Computed values

Calculations on rhombohedral FeMnN2 (space group R3m) with r2SCAN yield a largest sphere-integrated spin magnetic moment of 3.03 μ_B.
Calculations on monoclinic La5Sb2 (space group C2/c) with r2SCAN+rVV10 yield a largest sphere-integrated spin magnetic moment of 0.24 μ_B and an E(best non-AM order) − E(best AM order) of -11 meV per magnetic atom.
Calculations on orthorhombic RhCuKF6 (space group Imma) with r2SCAN+U yield a largest sphere-integrated spin magnetic moment of 0.80 μ_B, an average spin splitting within 1 eV below the valence band maximum of 0.011 eV, an avg. spin splitting (CBM to CBM + 1 eV) of 0.046 eV and an E(best non-AM order) − E(best AM order) of 0.2 meV per magnetic atom.
With r2SCAN+U, we obtain for cubic perovskite NiRbF3 a largest sphere-integrated spin magnetic moment of 1.75 μ_B.
With r2SCAN, we obtain for cubic Co4NiAgS8 (space group F-43m) a largest sphere-integrated spin magnetic moment of 1.03 μ_B.
With r2SCAN, we obtain for tetragonal Pd3Ti2Mg (space group P4/mmm) a largest sphere-integrated spin magnetic moment of 0.62 μ_B.
Calculations on hexagonal SnCo (space group P63/mmc) with r2SCAN yield a largest sphere-integrated spin magnetic moment of 1.35 μ_B and an E(best non-AM order) − E(best AM order) of -285 meV per magnetic atom.
With r2SCAN+U, we obtain for tetragonal Mn2Rb3F7 (space group I4/mmm) a largest sphere-integrated spin magnetic moment of 4.24 μ_B.
Calculations on tetragonal IrCrAlO6 (space group P42nm) with r2SCAN+U yield a largest sphere-integrated spin magnetic moment of 2.09 μ_B and an E(best non-AM order) − E(best AM order) of -75 meV per magnetic atom.
With r2SCAN+rVV10, we obtain for LiTl3U2S6 (space group C2/m) a largest sphere-integrated spin magnetic moment of 1.91 μ_B.
With r2SCAN, we obtain for TiV2As3 (space group Pmc21) a largest sphere-integrated spin magnetic moment of 1.49 μ_B and an E(best non-AM order) − E(best AM order) of -33 meV per magnetic atom.
Calculations on orthorhombic Ga2Ti3Hf (space group Pmc21) with r2SCAN yield a largest sphere-integrated spin magnetic moment of 1.04 μ_B and an E(best non-AM order) − E(best AM order) of -34 meV per magnetic atom.